## delafossite CuInO2, Zr_Cu defect, 1 out of 13
r2SCAN meta-GGA results
mean distance from the doped site to its 2 nearest neighbours: 2.057 Å
change in volume per atom: 1.362 %

## MoAl12 in Im-3, Nb_Al defect, 1 out of 48
r2SCAN+SOC results
substitution energy: 0.45 eV

## SC16 GaAs(001) surface in Pa-3, 10.4 Å thin film
DFT-LDA results
theoretical band gap: 0.54 eV
experiment: bulk GaAs (phase not stated): band gap = 1.42 eV (crystalline material)

## In4Al2P3As3 in P3m1, Pb substituting for Al (site 1 of 2), 1 in 8
HSE06 hybrid DFT results
remark: doubtful: it includes the strain energy of another functional's geometry
substitution energy: 2.00 eV